Computed values

Pb4SnSTe4 in C2/m, neutral Te vacancy (next to 3 Pb and 3 Sn), 30-atom cell by DFT (r2SCAN) => computed max. energy gap near EF 0.496 eV, computed highest occupied to lowest unoccupied eigenvalue gap 0.496 eV
W2Mo2S5Se3 in No. 8 by mTASK => computed max. energy gap near EF 1.164 eV, computed highest occupied to lowest unoccupied eigenvalue gap 1.164 eV
LiAgPb2Cl6 in R3, neutral O interstitial, 40-atom cell by r2SCAN0 => computed max. energy gap near EF 5.120 eV, computed highest occupied to lowest unoccupied eigenvalue gap 5.120 eV
Zn3S2Te in Imm2, neutral Te-on-S antisite, 30-atom cell by DFT (r2SCAN) => computed max. energy gap near EF 1.805 eV, computed highest occupied to lowest unoccupied eigenvalue gap 1.805 eV
HgGeF6 in No. 148 by DFT (r2SCAN) => computed max. energy gap near EF 3.443 eV, computed highest occupied to lowest unoccupied eigenvalue gap 3.443 eV
ilmenite-type lithium metaniobate in No. 148 by evGW0@r2SCAN => computed max. energy gap near EF 6.155 eV, computed highest occupied to lowest unoccupied eigenvalue gap 6.155 eV; vs expt.: LiNbO3 (R3c): band gap 4.19 eV (ultraviolet reflectivity)
rhombohedral BaBiO3 in R-3 by r2SCAN+rVV10 => computed max. energy gap near EF 0.346 eV, computed highest occupied to lowest unoccupied eigenvalue gap 0.346 eV
red lead (Pb3O4), Cu substituting for Pb (3-fold site), 1 in 12 by hybrid DFT (HSE06) => computed max. energy gap near EF 2.230 eV, computed highest occupied to lowest unoccupied eigenvalue gap 2.230 eV, M_tot per cell 1 Bohr magnetons, largest local spin magnetic moment μ_spin 0.735 Bohr magnetons; vs expt.: Pb3O4 (P42/mbc): band gap 2.1 eV (n-type)
Ag2CdSiSe3Te in No. 8, Cu substituting for Cd, 1 in 4 by DFT (r2SCAN) => computed max. energy gap near EF 0.719 eV, computed highest occupied to lowest unoccupied eigenvalue gap 0.000 eV
wurtzstannite copper zinc silicon selenide, Sb substituting for Cu, 1 in 8 by AM05 => computed max. energy gap near EF 0.306 eV, computed highest occupied to lowest unoccupied eigenvalue gap 0.306 eV; vs expt.: undoped Cu2ZnSiSe4 (orthorhombic, wurtzite-derived, Pmn21): band gap 2.2 eV
CdGeTeO6 in No. 149, neutral Cd interstitial, 27-atom cell by LAK => computed max. energy gap near EF 1.532 eV, computed highest occupied to lowest unoccupied eigenvalue gap 1.052 eV
Sr3CaIrO6 in R-3c, Cl substituting for O, 1 in 24 by mBEEF (remark: doubtful: the cells may differ in a second way, such as a distortion that only some of them made, so their differences needn't come from the stated change) => computed max. energy gap near EF 2.162 eV, computed highest occupied to lowest unoccupied eigenvalue gap 0.057 eV
CaGeO3 perovskite in Pnma, B substituting for Ge, 1 in 8 by DD-RSH-CAM => computed max. energy gap near EF 4.500 eV, computed highest occupied to lowest unoccupied eigenvalue gap 4.500 eV, M_tot per cell 1 Bohr magnetons, largest local spin magnetic moment μ_spin 0.552 Bohr magnetons
Mg2Cd4Se5Te in No. 156, Zn substituting for Mg (next to 3 Se and 1 Te), 1 in 8 by DFT (r2SCAN) => computed max. energy gap near EF 0.744 eV, computed highest occupied to lowest unoccupied eigenvalue gap 0.744 eV
Ge5Si7 in No. 3 by hybrid DFT (HSE06) => computed max. energy gap near EF 1.031 eV, computed highest occupied to lowest unoccupied eigenvalue gap 1.031 eV
strontium calcium orthosilicate in No. 11 by sX-LDA => computed max. energy gap near EF 5.911 eV, computed highest occupied to lowest unoccupied eigenvalue gap 5.911 eV